Computed values

Task: estimate the PET-OMat-S (machine-learned potential) result for CSn (P4₂/mnm).
Answer: mean phonon thermal conductivity κph at a temperature of 300 K 102.8 W/mK, phonon thermal conductivity perpendicular to the c-axis at room temperature 90.89 W/mK, κL,c(300 K) 126.5 W/mK and orientation-averaged phonon thermal conductivity at room temperature for isotopically pure material 132.7 W/mK

Q: What does PET-OMat-S (machine-learned potential) give for ordered Mg₀.₆Cd₀.₄O (R-3m)?
A: The mean phonon thermal conductivity κph at a temperature of 300 K is 6.209 W/mK, the phonon thermal conductivity perpendicular to the c-axis at room temperature is 7.099 W/mK, the κL,c(300 K) is 4.428 W/mK and the orientation-averaged phonon thermal conductivity at room temperature for isotopically pure material is 6.336 W/mK.